{"compound": "AlN:Zn,Hf (16.7 and 16.7 cat%, respectively), layered hexagonal structure with the layers fixed flat", "system": "in-plane lattice fixed to that of wurtzite (0001) at +3% biaxial strain, one Al32Zn8Hf8N48 special quasirandom structure", "method": "r2SCAN+rVV10", "effective coordination of Al atoms": 3.9, "mean bond length at Al sites [Å]": 1.909, "effective coordination of Zn atoms": 4.0, "mean bond length at Zn sites [Å]": 2.025, "effective coordination of Hf atoms": 4.5, "mean bond length at Hf sites [Å]": 2.063}